DFT results

| Crystal | Symmetry | Theory | Volume [Å³/atom] |
|---|---|---|---|
| Er₃S₄ | Cmmm | DFT-r2SCAN | 23.0 |